According to SevenNet-0 (machine-learned potential), Al2AsSb (R3m) (+1% uniaxial strain along [11-20]) has a volume of 27 Å³/atom.
According to DFT (PBE), trigonal Hf4ZrTa5Si6 (P3, trigonal) has a density of states within about 0.4 eV of the Fermi level of 0.666 states/eV per atom.